Benchmark for FeTi2S4 (C2/m)

### Density
| source | value | notes |
|---|---|---|
| experiment | 3.95 g/cm³ | heideite |
| GGA-PBEsol | 4.527 g/cm³ | calculated |